## NbC [Fm-3m, no. 225], interstitial Li diffusion
PBEsol on r2SCAN geometries results
remark: not checked against measurements; the ideal crystal is unstable in this method
migration energy for three-dimensional diffusion: 1.72 eV
solution energy at the highest saddle point, relative to bulk Li: 5.61 eV

## Ti2CN [I41/amd, no. 141], Na diffusion via vacancies, ordered alloy, substitutional on the Ti site, paired with a Ti vacancy
r²SCAN results
remark: not checked against measurements; activation energies built on it missed their lab check
migration energy for three-dimensional diffusion: 4.12 eV
energy of the highest solute–vacancy exchange transition state above the lowest-energy solute–vacancy pair: 3.16 eV

## NbB2 [P6/mmm], Al migration by the interstitial mechanism
RPBE on r2SCAN geometries results
remark: not checked against measurements
barrier to migration parallel to the (001) plane: 3.42 eV
upper bound on the barrier to 3D long-range migration, E_m: 3.58 eV
solution energy at the highest saddle point, relative to bulk Al: 11.20 eV
energy of the true interstitial relative to the lowest-energy configuration, in which it occupies a host site: 3.21 eV
E_m for the direct interstitial mechanism, solute never residing on a host site: 0.29 eV

## Nb4N3 [I4/mmm], Mo migration by the interstitial mechanism
optB86b-vdW on r2SCAN geometries results
remark: not checked against measurements; a lower path may be missing
migration energy for three-dimensional diffusion: 2.78 eV
solution energy at the highest saddle point, relative to bulk Mo: 9.72 eV

## cubic ZnS, interstitial Au diffusion, path: the lowest for long-range travel, charge +1
PBEsol results
remark: not checked against measurements
activation energy for migration: 0.61 eV
migration volume ΔV_m = ∂E_m/∂P: -4.9 Å³
biaxial strain sensitivity of the activation energy for migration, (001) plane, tension positive, signed minimum over orientations: 8 meV/%
maximum ∂E_m/∂ε_biax over orientations, (001) plane, tensile strain positive: 24 meV/%
minimum strain derivative of the migration barrier over orientations, uniaxial stress along [110] (tensile strain positive): -34 meV/%
highest change in migration barrier per unit tensile strain over all orientations, uniaxial stress along [110]: 43 meV/%

## V2N [P-31m], Ge migration by the interstitial mechanism
RPBE on r2SCAN geometries results
remark: not checked against measurements
barrier to migration parallel to the (001) plane: 1.87 eV
migration energy for three-dimensional diffusion: 2.55 eV
solution energy at the highest saddle point, relative to bulk Ge: 6.63 eV

## MoP [P-6m2, no. 187], Fe diffusion via vacancies, on the Mo sublattice, in a pair with one Mo vacancy
r²SCAN results
remark: not checked against measurements; activation energies built on it missed their lab check
barrier to migration parallel to the (001) plane: 3.82 eV
upper bound on the barrier to 3D long-range migration, E_m: 5.22 eV
energy of the highest solute–vacancy exchange transition state above the lowest-energy solute–vacancy pair: 1.47 eV

## diffusion of the pair of substitutional Co and a vacancy on Ni sites in bulk CsCl-type NiAl
r²SCAN results
remark: not checked against measurements
diffusion barrier: 3.19 eV

## WC [P-6m2, no. 187], interstitial Ga diffusion
PBEsol on r2SCAN geometries results
remark: not checked against measurements
barrier to migration parallel to the (001) plane: 1.89 eV
upper bound on the barrier to 3D long-range migration, E_m: 5.59 eV
solution energy at the highest saddle point, relative to bulk Ga: 9.94 eV

## RuSi [Pm-3m, no. 221], interstitial Pd diffusion
PBEsol on r2SCAN geometries results
remark: not checked against measurements
migration energy for three-dimensional diffusion: 0.44 eV
solution energy at the highest saddle point, relative to bulk Pd: 7.90 eV
energy of the true interstitial relative to the lowest-energy configuration, in which it occupies a host site: 0.38 eV
E_m for the direct interstitial mechanism, solute never residing on a host site: 0.14 eV

## diffusion of the pair of substitutional Sn and a vacancy on Si sites in bulk C54 TiSi2
r²SCAN results
remark: not checked against measurements
diffusion barrier: 0.79 eV

## TiSi [Pnma, no. 62], Rh diffusion via vacancies, Ti-site substitution plus Ti vacancy, b < c < a cell convention
optB86b-vdW on r2SCAN geometries results
remark: not checked against measurements; activation energies built on it missed their lab check
diffusion barrier along [010]: 3.19 eV
upper bound on the barrier to 3D long-range migration, E_m: 3.63 eV
energy of the highest solute–vacancy exchange transition state above the lowest-energy solute–vacancy pair: 1.92 eV

## IrSi [Pnma, no. 62], interstitial Al diffusion, lattice parameters b < a < c
r²SCAN results
remark: not checked against measurements
diffusion barrier along [010]: 0.60 eV
barrier to migration parallel to the (100) plane: 0.87 eV
migration energy for three-dimensional diffusion: 1.54 eV
solution energy at the highest saddle point, relative to bulk Al: 1.78 eV

## ScAl [Pm-3m], Re migration by the vacancy mechanism, on Al's site, paired with a vacancy of Al
optB86b-vdW on r2SCAN geometries results
remark: not checked against measurements; activation energies built on it missed their lab check
migration energy for three-dimensional diffusion: 2.90 eV
energy of the highest solute–vacancy exchange transition state above the lowest-energy solute–vacancy pair: 2.77 eV

## TiC [Fm-3m], Sb migration by the vacancy mechanism, on Ti's site, paired with a vacancy of Ti
RPBE on r2SCAN geometries results
remark: not checked against measurements; a lower path may be missing; activation energies built on it missed their lab check
migration energy for three-dimensional diffusion: 4.89 eV
energy of the highest solute–vacancy exchange transition state above the lowest-energy solute–vacancy pair: 4.78 eV

## diffusion of the interstitial H along the coincidence interface of IrAl(110) with Ta-terminated WC-type TaN(0001), 9:16 coincidence cell, rotation angle 5.9°, TaN strained by -0.4% and -4.2%
r²SCAN results
remark: this method missed its lab check; an idealized interface
diffusion barrier along [001]: 0.74 eV
diffusion barrier along [1-10]: 0.74 eV
migration barrier along the easiest direction, referenced to bulk: 0.18 eV
migration barrier in the easiest direction minus the bulk's, plus the segregation energy: -1.46 eV

## Σ3 (112)[1-10] symmetric tilt grain-boundary diffusion of the substitutional Cl–vacancy pair, vacancy on Ir sites, in CsCl-type IrAl
RPBE results
remark: not checked against measurements; a path might leave an antisite behind; a lower path may exist
diffusion barrier along [11-1]: 5.21 eV
migration barrier along the easiest direction, referenced to bulk: 0.23 eV
migration barrier in the easiest direction minus the bulk's, plus the segregation energy: -1.21 eV

## W2N [I41/amd, no. 141], interstitial vanadium diffusion
optB86b-vdW on r2SCAN geometries results
remark: not checked against measurements; the host's order may not be its lowest
diffusion barrier along [010]: 0.24 eV
migration energy for three-dimensional diffusion: 0.63 eV
solution energy at the highest saddle point, relative to bulk V: 5.97 eV

## VN [P-6m2, no. 187], Be diffusion via vacancies, substituting for V, as a complex with a vacant V site
PBEsol on r2SCAN geometries results
remark: not checked against measurements; a structure wasn't relaxed in its final electronic state; activation energies built on it missed their lab check
barrier to migration parallel to the (001) plane: 2.63 eV
upper bound on the barrier to 3D long-range migration, E_m: 3.10 eV
energy of the highest solute–vacancy exchange transition state above the lowest-energy solute–vacancy pair: 2.27 eV

## Mo2C [Pbcn], Si migration by the interstitial mechanism, axes a < c < b
RPBE on r2SCAN geometries results
remark: not checked against measurements
diffusion barrier along [001]: 1.45 eV
barrier to migration parallel to the (010) plane: 2.26 eV
migration energy for three-dimensional diffusion: 2.45 eV
solution energy at the highest saddle point, relative to bulk Si: 4.99 eV

## diffusion of the pair of substitutional Co and a vacancy on Si sites in bulk C11b MoSi2
PBEsol results
remark: not checked against measurements
diffusion barrier: 0.56 eV

## BN [F-43m, no. 216], interstitial Co diffusion, path: the lowest for long-range travel, charge +1
HSE06 results
remark: not checked against measurements
activation energy for migration: 1.60 eV

## Mo3Si [Pm-3n, no. 223], Bi diffusion via vacancies, on the Mo sublattice, in a pair with one Mo vacancy
r²SCAN results
remark: not checked against measurements; an upper bound; activation energies built on it missed their lab check
diffusion barrier along [010]: 3.75 eV
upper bound on the barrier to 3D long-range migration, E_m: 3.76 eV
energy of the highest solute–vacancy exchange transition state above the lowest-energy solute–vacancy pair: 2.13 eV

## bromellite (BeO), interstitial Sb diffusion, path: the lowest for long-range travel within one plane, charge -1
r²SCAN results
remark: not checked against measurements
activation energy for migration: 1.27 eV